DFT-HSE06 gives Y on Hf's site in monoclinic HfO2 (space group P21/c) (charge 0, spin 1/2, about C1 symmetry, nucleus: O with 3 Hf at 2.04 to 2.16 Å, 2.74 Å from the atom with the most spin) (remark: a lower, rearranged state exists) a principal component of A(¹⁷O) with the smallest absolute value of 0.15 MHz, a ¹⁷O HFC principal value A<sub>ii</sub> (second largest in magnitude) of -0.21 MHz, a ¹⁷O HFC principal value A<sub>ii</sub> (greatest in magnitude) of -32.8 MHz and a core spin-polarisation contribution to A<sub>iso</sub>(¹⁷O) of 9.20 MHz.
DFT-HSE06 gives the boron-magnesium pair (B<sub>Si</sub>–Mg<sub>Si</sub>) in quartz (silicon dioxide) (space group P3<sub>2</sub>21, no. 154) (charge -2, spin 1/2, about C1 symmetry, nucleus: O with 1 B at 1.47 Å and 1 Mg at 2.00 Å, with the most spin) a principal component of A(¹⁷O) with the smallest absolute value of 85.0 MHz, a ¹⁷O HFC principal value A<sub>ii</sub> (second largest in magnitude) of 85.6 MHz, a ¹⁷O HFC principal value A<sub>ii</sub> (greatest in magnitude) of -315 MHz and a core spin-polarisation contribution to A<sub>iso</sub>(¹⁷O) of 111 MHz.